First-principles data

We ran PET-OMat-S (machine-learned potential) on Al3 Ga2 N6 Y1 in P3m1, no. 156 (-3.6% biaxial strain in the (0001) plane, other dimensions held) and found that its strain energy is 45.40 meV per atom and its average in-plane stress (tensile positive) is -21.95 GPa.
We ran PET-OMAD-S (machine-learned potential) on LuLa4Sc3Si4 in C2/m (-0.5% uniaxial strain along [001]) and found that its strain energy is 0.186 meV per atom and its axial stress under uniaxial loading (tensile positive) is -0.463 GPa.
We ran PET-OMAD-S (machine-learned potential) on In3 Ni1 Pd1 in P3m1, no. 156 (+1.5% uniaxial strain along [0001], other dimensions held) and found that its strain energy is 2.448 meV per atom and its axial stress under uniaxial loading (tensile positive) is 2.746 GPa.
We ran DFT-PBEsol on Hf1 S6 Zr2 in P3̄m1, no. 164 (-4.5% biaxial strain in the (0001) plane, other dimensions held) and found that its strain energy is 82.45 meV per atom and its average in-plane stress (tensile positive) is -17.47 GPa.
We ran DFT-PBE on Al2 N1 P1 in P3m1, no. 156 (-1.5% biaxial strain in the (0001) plane) and found that its strain energy is 4.619 meV per atom and its average in-plane stress (tensile positive) is -3.285 GPa.
We ran DFT-PBEsol on NaH₂AlCO₅ in Imma, no. 74 (+2% uniaxial strain along [001], other dimensions held) and found that its strain energy is 0.973 meV per atom and its axial stress under uniaxial loading (tensile positive) is 2.069 GPa.
We ran PBE+D3(BJ) on Hg4Se3S in P-43m (+1.2% biaxial strain in the (001) plane) and found that its strain energy is 0.713 meV per atom and its average in-plane stress (tensile positive) is 0.350 GPa.
When As1 Br2 Rb1 Sn2 in P6̄m2, no. 187 (+2.25% shear strain between [1-100] and [11-20]) is calculated with DFT-PBEsol, the strain energy is 0.383 meV per atom and the shear stress is 0.179 GPa.
We ran SevenNet-0 (machine-learned potential) on ordered Hf₀.₂₅Zr₀.₇₅O₂ in P4̄m2, no. 115 (+0.75% biaxial strain in the (001) plane) and found that its strain energy is 2.082 meV per atom and its average in-plane stress (tensile positive) is 3.801 GPa.
When Ba3 I4 O2 Sr1 in Cm, no. 8 (-3.6% uniaxial strain along [010], other dimensions held) is calculated with MACE-MPA-0 (machine-learned potential), the strain energy is 7.676 meV per atom and the axial stress under uniaxial loading (tensile positive) is -1.976 GPa.
We ran CHGNet 0.3.0 (machine-learned potential) on N6 Ta3 Ti2 W1 in P3, no. 143 (+2.4% biaxial strain in the (0001) plane) and found that its strain energy is 14.07 meV per atom and its average in-plane stress (tensile positive) is 6.074 GPa.
When Sr2TiSnO6 in P4/mmm (+3.38% shear strain between [001] and [100]) is calculated with PET-OMAD-S+D3(BJ) (machine-learned potential), the strain energy is 4.232 meV per atom and the shear stress is 3.255 GPa.
When Cs4 I3 P1 Sn1 in P6̄m2, no. 187 (+1% uniaxial strain along [0001]) is calculated with PBE+D3 (remark: doubtful), the strain energy is 0.786 meV per atom.
When Ba2 O6 Ti1 Zr1 in P4/mmm, no. 123 (+1.6% uniaxial strain along [001]) is calculated with MACE-MPA-0 (machine-learned potential), the strain energy is 2.575 meV per atom and the axial stress under uniaxial loading (tensile positive) is 3.523 GPa.
We ran DFT-PBE on stannite-type Cu₂HgSnSe₄ (+4.5% shear strain between [100] and [001]) and found that its strain energy is 4.560 meV per atom and its shear stress is 1.267 GPa.
We ran PET-OMAD-S (machine-learned potential) on Ag1 O4 Re1 in I4₁/a, no. 88 (+3.6% biaxial strain in the (100) plane, other dimensions held) and found that its strain energy is 10.37 meV per atom and its average in-plane stress (tensile positive) is 3.057 GPa.
When GeScSbTe4 in I-4m2 (+1.5% uniaxial strain along [001]) is calculated with PW91, the strain energy is 1.949 meV per atom and the axial stress under uniaxial loading (tensile positive) is 1.337 GPa.
When Cs2 O1 in R3̄m, no. 166 (-3% biaxial strain in the (0001) plane) is calculated with DFT (LDA), the strain energy is 6.949 meV per atom and the average in-plane stress (tensile positive) is -1.335 GPa.
We ran PET-OMat-S (machine-learned potential) on ordered W₀.₅Mo₀.₅ in R3, no. 146 (+0.5% uniaxial strain along [1-100]) and found that its strain energy is 0.330 meV per atom and its axial stress under uniaxial loading (tensile positive) is 1.256 GPa.
We ran CHGNet 0.3.0+D3(BJ) (machine-learned potential) on Sr2ZnMoO6 in Fm-3m (+1% uniaxial strain along [001]) and found that its strain energy is 0.402 meV per atom and its axial stress under uniaxial loading (tensile positive) is 0.996 GPa.
When 4H hexagonal Ag (+6.75% shear strain between [1-100] and [0001]) is calculated with PET-MAD-S 1.6 (machine-learned potential), the strain energy is 5.663 meV per atom and the shear stress is 1.481 GPa.
We ran PET-OMAD-S (machine-learned potential) on S2 W1 in P2₁/c, no. 14 (-3% uniaxial strain along [001], other dimensions held) and found that its strain energy is 6.627 meV per atom and its axial stress under uniaxial loading (tensile positive) is -4.994 GPa.
When cubic Rb2SiF6 in Fm-3m (+0.5% uniaxial strain along [001]) is calculated with DFT-r2SCAN, the strain energy is 0.035 meV per atom and the axial stress under uniaxial loading (tensile positive) is 0.117 GPa.
We ran MACE-MPA-0 (machine-learned potential) on Ag1 Au2 Sn1 in Amm2, no. 38 (+4.5% uniaxial strain along [001]) and found that its strain energy is 2.355 meV per atom and its axial stress under uniaxial loading (tensile positive) is 0.776 GPa.
When B4 Ce1 Co6 Y1 in P6/mmm, no. 191 (-1.5% biaxial strain in the (0001) plane) is calculated with DFT-r2SCAN (remark: doubtful), the strain energy is 5.980 meV per atom.
When rhombohedral Sb (+2% uniaxial strain along [11-20], other dimensions held) is calculated with DFT-PBEsol, the strain energy is 3.524 meV per atom and the axial stress under uniaxial loading (tensile positive) is 1.923 GPa.
When Ba1 O6 Pb1 Zr2 in Pmm2, no. 25 (-1% uniaxial strain along [010]) is calculated with SevenNet-0 (machine-learned potential), the strain energy is 0.941 meV per atom and the axial stress under uniaxial loading (tensile positive) is -1.996 GPa.
We ran SevenNet-0+D3(BJ) (machine-learned potential) on Bi1 Cs4 F12 Ta1 in P3̄m1, no. 164 (-1% uniaxial strain along [1-100]) and found that its strain energy is 0.120 meV per atom and its axial stress under uniaxial loading (tensile positive) is -0.179 GPa.
We ran CHGNet 0.3.0 (machine-learned potential) on Mg1 Mn1 O1 S1 in Cm, no. 8 (+3.6% uniaxial strain along [100]) and found that its strain energy is 3.308 meV per atom and its axial stress under uniaxial loading (tensile positive) is 2.068 GPa.
We ran DFT (LDA) on W2MoS6 in P3m1 (+1.5% biaxial strain in the (0001) plane) and found that its strain energy is 6.801 meV per atom and its average in-plane stress (tensile positive) is 4.409 GPa.
When HfO2 in P42/nmc (-1.5% biaxial strain in the (110) plane) is calculated with revPBE, the strain energy is 6.878 meV per atom and the average in-plane stress (tensile positive) is -6.324 GPa.
We ran MACE-MPA-0 (machine-learned potential) on CdZn4S5 in R3m (-2.4% biaxial strain in the (10-10) plane) and found that its strain energy is 8.925 meV per atom and its average in-plane stress (tensile positive) is -2.820 GPa.